Simulation summary

crystal & symmetry & theory & mean ε2 over 800–2500 nm (interband only, no Drude term) \\
\hline
CaMg3Rh4 & P4/mmm & r2SCAN & 26 \\
Nb4NiSi & P4/mcc & r2SCAN & 49 \\
La3Ag4Si4 & Immm & r2SCAN & 17 \\
Y₂NiAl₆Si₄ & #166 & r2SCAN & 19 \\
ScZr2Ru & Imm2 & r2SCAN & 37 \\
Nb₂Ru₅GeB₂ & #127 & r2SCAN & 16 \\
YRhCuAu & #47 & r2SCAN & 28 \\
Ca₃NiSi₃ & #12 & r2SCAN & 14 \\
BaMg₂IrZn & #123 & r2SCAN & 4.6 \\
Pt2AuIn & Pmmm & r2SCAN & 26 \\
La₃Cu₇Si₄ & #12 & r2SCAN & 33 \\
Sc₂PdGa & #51 & r2SCAN & 26 \\
ZrPd₅Pt₆ & #71 & r2SCAN & 66 \\
Ce₂InGe₂ & #127 & r2SCAN & 30 \\
ZrTiAl & #194 & r2SCAN & 26 \\
LaPd₅Sn₂ & #71 & r2SCAN & 39 \\